Calculated properties

In3GaSbAs3 [R3m], +0.5% biaxial strain in the (0001) plane; MACE-MPA-0 (machine-learned potential); volume 29.9 Å³ per atom
Pb2ZrNbO6 [P4/mmm]; SevenNet-0 (machine-learned potential); volume 14.4 Å³ per atom
Ti3NiSi4 [Pm]; DFT (PBE); volume 14.2 Å³ per atom
ordered In0.5Ga0.5AlO3 [Cm], under biaxial strain of -1% in the (010) plane; SevenNet-0 (machine-learned potential); volume 11.2 Å³ per atom
Ta3W2C3Si2 [R3m]; DFT (PBEsol); volume 12.9 Å³ per atom
Hf2ZrC2N [P3m1]; DFT (PBE); volume 12.4 Å³ per atom
TiIrSi [Pnma], +2.4% uniaxial strain parallel to [010]; SevenNet-0 (machine-learned potential); volume 14.8 Å³ per atom
PtPdSe4 [P21/c]; rev-vdW-DF2; volume 22.3 Å³ per atom